Compound & Case & Functional & Remark & Barrier height from the molecule's lowest-energy configuration adjacent to the bond [eV] \\
\hline
OH-containing amorphous SiO$_{2}$ (OH/Si molar ratio 1/6, cell composition Si$_{36}$O$_{75}$H$_{6}$) & reaction Si-O + CH3OH → Si-OCH3 + H-O of one molecule with one Si-O bond, single typical site: bond length 1.64 Å, Si under attack with 4 O neighbors, departing O with 2 Si neighbors and a bond angle of 132° & rev-vdW-DF2 on r2SCAN+rVV10 geometries & barely checked against measurements; the glass is a bond-switching model; probably about 0.2 eV too low, to judge by coupled cluster on molecules; leaves out any barrier to the bond's final parting & 2.07 \\